binary-encounter-Bethe (BEB) theory on G0W0 levels//ωB97X-D3(BJ) predicts that gaseous PMe2(tBu) (name: (tert-butyl)dimethylphosphine) (remark: not checked against measurements) has an ionization rate constant K_iz for Maxwellian electrons at T_e = 2 eV of 7e-16 m³/s, an ionization rate constant K_iz for Maxwellian electrons at T_e = 3 eV of 5.1e-15 m³/s, an ionization rate constant K_iz for Maxwellian electrons at T_e = 5 eV of 3.2e-14 m³/s and an ionization rate constant K_iz for Maxwellian electrons at T_e = 10 eV of 1.6e-13 m³/s.
LAK ΔSCF on r2SCAN geometries gives an O atom (neighbours Zn at 1.97 Å (which has 4 O), Zn at 1.97 Å (4 O), Zn at 2.03 Å (5 O), In at 2.26 Å (6 O); 3.99 Å from the defect) at an O vacancy holding one H (charge -1; as H on metal; the missing O was bonded to 4 In; nearest metals In at 1.5 Å, In at 2.1 Å, In at 2.2 Å, In at 2.5 Å and Zn at 3.7 Å) in amorphous indium gallium zinc oxide with an atomic ratio of In:Ga:Zn = 5:1:6 (remark: not checked against measurements; a learned potential made the glass; it may ionize in a larger cell; metals trap two of the electrons, and in HSE06 such forms are almost never as stable as charge +1; without the cell's charged background, about 0.2 eV higher per unit of positive charge) an E_B(O 1s) − ⟨E_B(O 1s, defect-free film)⟩ of -0.21 eV.
r2SCAN+rVV10 gives the reaction N-GaCl2* + NH3 → N-GaCl(NH2)* + HCl (co-reactant's ligand exchange; following N-H* + GaCl3 → N-GaCl2* + HCl; the grafted Ga is bonded to one N and one NH2 of the surface) on GaN(10-10) surface with one NH₂ bonded to each topmost Ga atom and one H to each topmost N atom (cell area 0.99 nm²) a calculated initial band gap E_g of the thin slab with its surface states of 2.57 eV and a calculated gap between the highest occupied and lowest unoccupied levels of the reacted thin slab (surface states included, any gaseous product removed) of 2.56 eV.
rev-vdW-DF2 gives substitutional Sc at the Si site 3.8 Å below the Co/Si-terminated CoSi₂(110) surface (remark: this method missed its lab check on pure metals) a Sc-for-Si substitution energy vs. solid scandium and silicon of 0.18 eV.
ωB97X-D3(BJ) gives the gas-phase ligand exchange Ti(N(CH3)2)3Cp + AlCl3 → Ti(N(CH3)2)3Cl + AlCpCl2 an entropy of the singlet transition state relative to the separated reactants at 298 K and 1 bar of -185.4 J/(mol K) and a ZPE correction to the singlet barrier height measured from the isolated reactants of 1.1 kJ/mol.
DFT (r2SCAN) gives an O atom (bonded to 2 In, 1 Ga and 1 Zn; 2.93 Å from the defect) at an O vacancy (charge 0; the missing O was bonded to 2 In, 1 Ga and 1 Zn; nearest metals In at 1.8 Å, Zn at 1.9 Å, In at 2.3 Å, Zn at 3.2 Å and Ga at 3.2 Å) in amorphous In-Ga-Zn oxide (In:Ga:Zn = 1:3:2) (remark: not checked against measurements; a learned potential made the glass; includes a lasting rearrangement of the glass; with the core hole its sign may differ) an initial-state O 1s core-level binding energy shift relative to the O average in the defect-free film of 0.11 eV and an initial-state O 1s core-level binding energy shift relative to the same atom in the defect-free structure of 0.34 eV.
HSE06 on r2SCAN geometries predicts that an O atom (bonded to 3 Ga; to 4 Ga without the defect; 3.91 Å from the defect) at an O vacancy with one H 2.4 Å away (charge -1; as H on metal; the missing O was bonded to 4 Ga; the metals nearest to the vacant site are Ga at 1.2 Å, Ga at 1.5 Å, Ga at 3.2 Å, Ga at 3.4 Å and Ga at 3.4 Å) in amorphous Ga2O3 (remark: such values missed their lab check; a learned potential made the glass; metals trap two of the electrons) has an oxygen-17 quadrupolar coupling C_Q of 4.27 MHz.
DFT (r2SCAN) predicts that an O atom (bonded to 3 Ga; 3.81 Å from the defect) at interstitial H (charge +1; as a hydroxyl; nearest metals Zn at 2.4 Å, Ga at 2.5 Å, Ga at 2.5 Å, In at 2.7 Å and In at 2.8 Å) in amorphous indium gallium zinc oxide with an atomic ratio of In:Ga:Zn = 1:4:1 (remark: such values missed their lab check; a learned potential made the glass) has an oxygen-17 quadrupolar coupling C_Q of -4.17 MHz and an asymmetry parameter η of the electric field gradient tensor of 0.49.
harmonic transition-state theory on optB88-vdW//rev-vdW-DF2 gives the reaction MoO2F2* → MoO2F* + F* on Mo(110) precovered with 14.3 Al per nm² (1.12 nm² cell) (remark: the same calculation in rev-vdW-DF2 missed its lab check on clean surfaces' barriers; may be too fast, as any rise to the separated fragments isn't counted) a log₁₀ of the surface reaction probability per collision from the gas phase at 300 °C of 0.0.
HSE06 (partly with r2SCAN force constants) + T-matrix and Boltzmann transport predicts that the point defect Nᵢ in zinc-blende GeSi (ordered model, q = +1, without phonon-carrier scattering) (remark: the same calculation in r2SCAN missed its lab check on dopants that give free carriers; rough, as its electronic state depends on the k-points; the real, disordered material conducts heat much less well) has a lattice heat conductivity for 1 × 10¹⁷ defects per cubic centimetre at 300 K of 131 W/mK, a lattice component of the thermal conductivity at 300 K with 1 × 10¹⁸ defects per cm³ of 122 W/mK, a κ_ph (T = 300 K, n_def = 1 × 10¹⁹ cm⁻³) of 92.0 W/mK, a lattice heat conductivity for 1 × 10²⁰ defects per cubic centimetre at 300 K of 43.0 W/mK and a κ_lat(300 K) at a defect concentration of 1×10²¹ cm⁻³ of 15.5 W/mK.
HSE06 on r2SCAN geometries gives P_Ga substitutional defect at a 30° Shockley partial with As core in gallium arsenide (GaAs) (F-43m) (Burgers vector 1/6⟨112⟩, line along ⟨110⟩, glide plane (111), core structure: glide set, with its core atoms paired along the line, one defect per 16.0 Å of line) (remark: the same calculation in r2SCAN missed its lab check in Si) a binding energy to the dislocation (positive = attractive) for a mid-gap Fermi level, charge state 0 at the core and +2 in the bulk of 0.82 eV, a binding energy to the dislocation in charge state +2 (positive = attractive) of 0.11 eV and a binding energy to the dislocation in charge state 0 (positive = attractive) of 1.08 eV.
DFT (r2SCAN) gives H interstitial in amorphous In-Hf-O (In:Hf = 5:1) (charge -1, hydroxyl configuration, O coordinated to In at 2.12 Å and Hf at 2.25 Å, second-nearest O to H at 1.66 Å) (remark: a learned potential made the glass; this method's wavenumbers just missed their lab check) an ω(O-H), harmonic stretch of 3256 cm^-1, a r(O–H) of 0.985 Å and a Bader atomic charge of H of 0.61 e.
rev-vdW-DF2 predicts that the reaction Al(CH3)3* → Al(CH3)2* + CH3* on Al-terminated RuAl(100) precovered with 6.5 CH3 per nm² (1.07 nm² cell) (remark: this method puts whole depositions too far uphill; the layer rearranges into a higher form than its reference, and a lower one may exist; an adsorbed state may be short-lived) has a ΔE_r (each adsorbed species calculated separately) of 0.57 eV.
ωB97M-V/SMD//B3LYP-D4 predicts that the Si–N bond-breaking reaction of Si(NH₂)₂(OH)-NH₂ (a cluster representing silicon nitride) with HF and H₃PO₄ in water (extra explicit H2O: 3, etchant: 1 mol/L, preassociated, mechanism: associative) (remark: this method missed its lab check) has an electronic energy ΔE of the prereaction complex referenced to the free reactants of -81.7 kJ/mol, an E_elec rel. to isolated reactants (TS1, Si-F formation/H transfer) of -70.1 kJ/mol, a relative electronic energy of the first intermediate (adduct, separated reactants = 0) of -126.6 kJ/mol, an electronic energy ΔE of intermediate 2 (adduct) referenced to the free reactants of -106.4 kJ/mol, an electronic energy of TS2 (2 H transfers) relative to the separated reactants of -102.8 kJ/mol and a third-intermediate (adduct) electronic energy relative to the reactants at infinite separation of -185.7 kJ/mol.
ωB97M-V/C-PCM//B3LYP-D4 gives oxidation of the Ge-Ge bond of cluster-model germanium, GeH₂(OH)-GeH₃, by H₂O₂ with added HF in water (stepwise oxidation by 1 molar preassociated etchant with 3 added explicit waters) (remark: this method missed its lab check; the change with temperature is unreliable; probably too high, as this functional overestimates saddles with a long O-O bond; ωB97M-V's barriers for Ge and SiGe are far above those from measured etch rates) a log10 k (Eyring, per bond, k in s⁻¹, 80 °C, 1 M preassociated etchant) of -6.6.
DFT (r2SCAN) gives an In atom (with a share of the trapped electrons; neighbours O at 2.17, 2.21, 2.23 and 2.28 Å; nearest metal In at 2.85 Å; 1.71 Å from the defect) at an O vacancy (charge 0; the missing O was bonded to 3 In and 1 Ga; nearest metals In at 1.7 Å, In at 2.3 Å, Ga at 2.5 Å, Ga at 2.8 Å and In at 2.8 Å) in amorphous indium gallium zinc oxide with an atomic ratio of In:Ga:Zn = 2:3:1 (remark: not checked against measurements; a learned potential made the glass; with the core hole its sign may differ) an initial-state In 1s core-level binding energy shift relative to the In average in the defect-free film of 0.29 eV and an initial-state In 1s core-level binding energy shift relative to the same atom in the defect-free structure of 0.20 eV.
r2SCAN on HSE06 geometries gives the point defect Rh_{Al} in sapphire (alumina) (charge -3, spin 1/2, about C1 symmetry, nucleus: O with 3 Al at 1.79 to 1.86 Å and 1 Rh at 2.12 Å, 2.12 Å from the atom with the most spin) (remark: this charge is never the stable one; in a test radical the isotropic part was over 25% off the all-electron value) an a_iso(¹⁷O) of -45.0 MHz and an anisotropic part b of the ¹⁷O hyperfine interaction (A∥ = a_iso + 2b) of -10.9 MHz.
HSE06 on r2SCAN+rVV10 geometries predicts that BaZrO₃ (perovskite, 8 f.u.) with Y-for-Ba substitution (×2) and Ba vacancy (×1) (lowest-energy configuration found, zero stress, space group Pmm2) (remark: not checked against measurements) has a calculated band gap E_g of 5.1 eV.
r2SCAN-D4//ωB97X-D3(BJ) gives the gas-phase dissociation BMe2(NC4H8) → BMe(NC4H8) + CH3 (ligand: pyrrolidino) (remark: not checked against measurements) an energy required to break the bond at T = 0 K of 4.04 eV.
hybrid DFT (HSE06) gives interstitial H in the near-interface region of the SiO₂/GaN(1-100) system (1.3 Å into the GaN from interface 2, bonded to 1 N at charge +1, bonded to 3 Ga at charge -1, Fermi level at the VBM of GaN, against H2 molecules) (remark: one site in one model; not checked against measurements) a defect formation energy in charge state +1 of -1.09 eV.
HSE06 ΔSCF on r2SCAN+rVV10 geometries predicts that a Si atom (in Cl2Si; bonded to 2 Cl, and to 2 Ge of the surface) of the adsorbed product of the step SiCl3* → SiCl2* + Cl* (earlier: Si2Cl6 dissociates at its bond to SiCl3; SiCl3 = trichlorosilyl) on pristine p(2×2)-reconstructed Ge(100) with buckled dimers (adsorbed at an areal density of 0.78/nm²) (remark: its lab check passed, but had no case like this; the product may have lower forms) has a Si 2p3/2 core ionization energy (relative to the vacuum level of the surface with no adsorbate, calibrated using one experimental peak) of 105.96 eV.
DD-PBE0 on HSE06 geometries gives C on O's site next to F on O's site in HfO2 (Pca21) (charge 0, spin 1/2, on the O site with 3 Hf at a mean 2.10 Å and the O site with 4 Hf at a mean 2.18 Å, about C1 symmetry, nucleus: Hf with 6 O at 2.04 to 2.29 Å and 1 C at 2.23 Å, 2.23 Å from the atom with the most spin) (remark: this charge is never the stable one; the electron may be partly the host's own; the isotropic part lacks core polarization) an isotropic hyperfine coupling constant of ¹⁷⁷Hf of 49.8 MHz and a ¹⁷⁷Hf dipolar HFC A_dip (A∥ = A_iso + 2A_dip) of 6.64 MHz.
DFT (r2SCAN) gives an O atom (neighbours In at 2.03 Å (which has 5 O), In at 2.06 Å (5 O), In at 2.12 Å (5 O)) in non-crystalline In-Zn oxide of metal composition In:Zn = 5:1 (sample 5, generated by quenching, no defect introduced) (remark: not checked against measurements; a learned potential made the glass) an initial-state O 1s core-level binding energy shift relative to the O average in the defect-free film of -0.17 eV.
DFT (LDA) gives Sc,Mo-codoped polar orthorhombic HfO₂ (Pca2₁) with 12.5% Sc and 6.25% Mo on the cation sites (zero stress, one Hf₂₆Sc₄Mo₂O₆₄ SQS supercell, coherent switching path through the t-phase) (remark: not checked against measurements; the tetragonal structure is distorted) a ferroelectric switching barrier of 55.7 meV per formula unit, an energy difference between the reversed and initial states at fixed dopant positions of 1.0 meV per formula unit and a P_s along c (ΔP/2) of 54.5 μC/cm².
RPBE at r2SCAN's lattice predicts that P on Si's site next to interstitial N in 4H-SiC (P63mc) (4H polytype, charge +1, C1 symmetry, local vibrational mode: the 3rd highest of 4) (remark: may lie within the host's longitudinal optical band) has a harmonic vibrational frequency of 989 cm^-1.
rev-vdW-DF2 gives solid Hf(C9H16NO2)2(NEt2)2 (C9H16NO2 has SMILES COCCCN=C(C)C=C(C)[O-]) (molecular solid in C2/c, primitive cell of 2 formula units, assumed to pack like the corresponding zirconium compound) a volumetric mass density of 1.441 g/cm3 and a lattice constant along the unique axis of 9.682 Å.
HSE06 ΔSCF on r2SCAN+rVV10 geometries gives a surface O atom (bonded to 3 Zn, and to Sn of the adsorbate; 0.2 Å above the adsorbate-free surface's top heavy atom) beside the adsorbed product of the step Sn(NMe2)4 → Sn(NMe2)3* + NMe2* on clean wurtzite ZnO(10-10) (adsorbed at an areal density of 0.75/nm²) (remark: its lab check passed, but had no case like this; the product may have lower forms) an O 1s core ionization energy (relative to the vacuum level of the surface with no adsorbate, calibrated using one experimental peak) of 535.66 eV and a binding energy offset of the oxygen 1s photoemission peak from the substrate's own peak of 0.29 eV.
rev-vdW-DF2 predicts that the reaction Rh(EtCp)(cod)* → Rh(cyclo[CH2CH2CHCHCH2CHCHCH])(EtCp)* + H* on Rh(111) precovered with 10.2 H per nm² (1.57 nm² cell, cod: 1,5-cyclooctadiene) has a stretched C-H bond length in the TS geometry (bond breaking) of 1.56 Å, an absolute value of the transition-state imaginary frequency, frozen slab of 876 cm^-1, a net Bader charge of the adsorbate at the transition state of 0.21 e and a zero-point energy contribution to the forward activation barrier of -0.16 eV.
r2SCAN ΔSCF on r2SCAN+rVV10 geometries gives a Si atom (bonded to 4 F, and to N and Ta of the surface) of intact adsorbed SiF4 on clean, distorted cubic TaN(100) surface (adsorbed at an areal density of 0.65/nm²) (remark: its lab check passed, but had no case like this; the thin slab distorts; the surface is metastable, as it has a lower form; partly dissociated, with a bond stretched by over 18%; the slab is probably too thin, so it may be 0.4 eV off) a Si 2p3/2 binding energy (referenced to the Fermi level, calibrated to one measured line) of 102.65 eV.
LAK on r2SCAN geometries predicts that an O atom (bonded to 1 In, 1 Ga and 1 Zn; 2.66 Å from the defect) at interstitial H (charge +1; as a hydroxyl; nearest metals Ga at 2.4 Å, Zn at 2.6 Å, Ga at 2.7 Å, Ga at 3.3 Å and In at 3.4 Å) in amorphous indium gallium zinc oxide with an atomic ratio of In:Ga:Zn = 1:2:1 (remark: such values missed their lab check; a learned potential made the glass) has an oxygen-17 quadrupolar coupling C_Q of 5.54 MHz.
DFT (r2SCAN) predicts that an O atom (bonded to 2 In and 2 Ga; 3.99 Å from the defect) at an O vacancy holding one H (charge -1; as H on metal; the missing O was bonded to 2 In and 2 Ga; nearest metals Ga at 1.7 Å, Ga at 1.9 Å, In at 2.9 Å, In at 3.4 Å and In at 3.4 Å) in amorphous indium gallium zinc oxide with an atomic ratio of In:Ga:Zn = 3:2:1 (remark: such values missed their lab check; a learned potential made the glass; it may ionize in a larger cell; metals trap two of the electrons, and in HSE06 such forms are almost never as stable as charge +1; includes a lasting rearrangement of the glass) has an oxygen-17 quadrupolar coupling C_Q of -3.42 MHz and an asymmetry parameter η of the electric field gradient tensor of 0.36.
r2SCAN+rVV10//rev-vdW-DF2 gives the reaction Ir(CH2CHCHCH2)(Cp)* → Ir(Cp)* + CH2CHCHCH2* on Ir(100) (remark: the same calculation in rev-vdW-DF2 missed its lab check; the path may rise further; only an estimate, as no saddle converged) a reaction barrier measured from the adsorbed reactant of 1.72 eV and an energy of the activated complex relative to the reactant in the gas phase of -0.16 eV.